First-principles data

1. hexagonal BiMg3N [P63/mmc, hexagonal]: r2SCAN meta-GGA net spin moment 0.00 Bohr magnetons per atom
2. triclinic CdO12Pd2Sm4Zn [P-1, triclinic]: HSE06 hybrid DFT (remark: 4f levels left out) calculated Eg 2.73 eV
3. trigonal CORe3 [P-3m1, trigonal]: the RPA on the rivals' mixture (on r2SCAN's orbitals) RPA energy with respect to decomposition products 28 meV per atom
4. monoclinic HgO6PV [P21/c, monoclinic]: r2SCAN meta-GGA self-trapping energy of the electron polaron 0.54 eV, depth of the electron polaron state below the conduction band minimum 1.43 eV